At the r2SCAN level, MgNi3Si2 in P63/mmc shows a formation energy of -0.5 eV per atom.

At the r2SCAN level, PrPt8P2 (praseodymium platinum phosphide) in C2/m, No. 12 (remark: 4f levels left out) shows a calculated bandgap energy of 0.0 eV.

At the r2SCAN level, Ho2AgO4 (holmium silver oxide) in Cmce, No. 64 shows a ρ of 8.89 g cm⁻³ and a decomposition energy ΔE_d (compound minus competing phases) of 17 meV atom⁻¹.

At the HSE06, on the structure from r2SCAN, of the electrons alone, at long wavelengths level, La3InO6 (lanthanum indium oxide) in Cmc21, No. 36 shows a HSE06 birefringence of 0.055 and a refractive index n (HSE06) of 1.983.

At the r2SCAN level, Ni5SiB in P4/mmm shows a modulus of rigidity of 98 GPa and a modulus of elasticity in tension of 258 GPa.

At the r2SCAN level, the (100) surface of Sr3Hg2 in P4/mbm shows a surface formation energy of 0.5 J/m^2.

At the r2SCAN level, intermetallic Li6MgIn2 in Pnnm, No. 58 shows a compression modulus of 27 GPa.

At the r2SCAN level, intermetallic LaY5Cu4 in P4/mmm, No. 123 shows a ρ of 5.86 g cm⁻³, a decomposition energy ΔE_d (compound minus competing phases) of 31 meV atom⁻¹, a cohesive energy (E_coh) of 4.17 eV per atom and a density of states at the Fermi level of 0.74 per eV per atom.

At the r2SCAN level, intermetallic Pd4ZnAl3 in R-3m, No. 166 shows a net magnetization of 0.0 μ_B/atom.

According to G0W0@r2SCAN, shandite-type Tl2Ni3S2 has an excited-electron lifetime at 2 eV from one-shot GW of 5.4 fs, an inelastic mean free path (IMFP) of 2 eV electrons from G₀W₀ of 3.7 nm, an inelastic mean free path (IMFP) of 5 eV electrons from G₀W₀ of 1.09 nm, a G0W0 hole lifetime at 2 eV of 1.9 fs and a hole IMFP at 2 eV (G0W0) of 0.2 nm.

According to r2SCAN, Nd2Ho2Ir3 in R-3m (remark: 4f moments left out) has a net magnetization of 0.0 μ_B/atom.

At the Boltzmann equation in r2SCAN, with Hg's mass set to 69.7 level, GaHgSbTe in R3m, No. 160 (temperature: 300, mass of: Hg, mass: 69.7) shows an average phonon linewidth-to-frequency ratio at 300 K from the r2SCAN Boltzmann transport equation with the mass of one element modified of 3.01 %, a wave-like tunneling fraction of the lattice thermal conductivity at 300 K from the Boltzmann transport equation in r2SCAN with the mass of one element altered of 1.85 %, a four-phonon scattering fraction for heat-carrying modes at 300 K from the Boltzmann transport equation with r2SCAN and an altered atomic mass for one element of 32.7 % and a Λ_50 at 300 K (phonon BTE, r2SCAN, mass of one element changed) of 21.9 nm.